First-principles data

Si: silicon with 2 Si removed, in charge state −1, structure 7d6bc2
functional: DFT-r2SCAN
net change in energy since the start: -1.15 eV